Computed values

DFT-HSE06 run on 2H-AlN, complex formed by a Mg-for-Al substitution and a missing N atom, charge +1, spin 1/2, about Cs symmetry, nucleus: Al with 3 N at 1.83 to 1.85 Å, with the most spin, mean of 2 alike (remark: the isotropic part lacks core polarization) finished: ²⁷Al isotropic hyperfine coupling constant = 59.5 MHz, ²⁷Al anisotropic hyperfine constant b (A∥ = a + 2b) = 13.6 MHz